DFT results

Compound & Space group & Functional & Electron DOS mass m$_{de}$ [m_e] & CB effective density of states at 300 K [per cm³] & E$_{CB2}$ − E$_{CB1}$ [eV] & Effective mass of holes [m_e] & Valence-band density-of-states effective mass [m_e] & Effective density of states at the valence band edge at 300 K [per cm³] \\
\hline
Na$_2$Ba$_3$(CN$_2$)$_4$ & P2$_1$/c & r²SCAN & 5.3 & 3.1e+20 & 0.00 & 9.8 & 9.9 & 7.8e+20 \\
Ba2SrO3 & Fddd & r²SCAN & 1.2 & 3.3e+19 & 0.00 & 1.1 & 6.1 & 3.8e+20 \\